First-principles data

Formula & Symmetry & Case & Method & Result \\
\hline
Lu₄PAsBiSb & P2/m, No. 10 & on the lattice of Sc4PAsBiSb & r2SCAN & lowest zone-centre optic mode frequency (negative when imaginary) 65.19 1/cm \\
Cs₂SnCl₄Br₂ & I4/mmm, No. 139 & - & HSE06 & lowest zone-centre optic mode frequency (negative when imaginary) 28.00 1/cm \\
CaZnP & C2/m, No. 12 & +1% uniaxial strain along [010] & r2SCAN & lowest zone-centre optic mode frequency (negative when imaginary) 121.0 1/cm \\
epsilon-Ag₃Sn & Pmmn, No. 59 & -1% biaxial strain in the (001) plane & PBEsol & lowest zone-centre optic mode frequency (negative when imaginary) 61.17 1/cm \\
ordered In₀.₂₅Al₀.₇₅P₀.₅Sb₀.₅ & Cm, No. 8 & +0.75% shear strain between [010] and [001] & HSE06 & lowest zone-centre optic mode frequency (negative when imaginary) 49.56 1/cm \\
ZnAsS₃ & C2/m, No. 12 & +1.5% biaxial strain in the (001) plane & PET-MAD-S 1.6+D3(BJ) (machine-learned potential) & lowest zone-centre optic mode frequency (negative when imaginary) 51.83 1/cm \\
SrCu₂Al₉ & P6/mmm, No. 191 & - & PBEsol & lowest zone-centre optic mode frequency (negative when imaginary) -71.84 1/cm \\
Sc₃TiIn₄ & I4/mmm, No. 139 & on the lattice of LuSc3In4 & SevenNet-l3i5 (machine-learned potential) & lowest zone-centre optic mode frequency (negative when imaginary) 34.62 1/cm \\
zinc germanium nitride & R-3m, No. 166 & - & SevenNet-l3i5 (machine-learned potential) & lowest zone-centre optic mode frequency (negative when imaginary) -81.44 1/cm \\
Mg₅ZnO₆ & P-6m2, No. 187 & +2% biaxial strain in the (11-20) plane & PBEsol & lowest zone-centre optic mode frequency (negative when imaginary) 110.9 1/cm; lattice thermal conductivity at 300 K, averaged over x, y and z 23.43 W/(m·K); κ_ph(300 K) perpendicular to the c axis 23.91 W/(m·K); lattice thermal conductivity in the c direction at 300 K 22.45 W/(m·K); directionally averaged lattice thermal conductivity at 300 K without isotope scattering 24.24 W/(m·K) \\
In₃BSbAs₃ & R3m, No. 160 & - & PET-OMat-S (machine-learned potential) & lowest zone-centre optic mode frequency (negative when imaginary) 35.59 1/cm \\
PdAl₂Se₄ & P-42m, No. 111 & - & PBEsol & lowest zone-centre optic mode frequency (negative when imaginary) 57.10 1/cm \\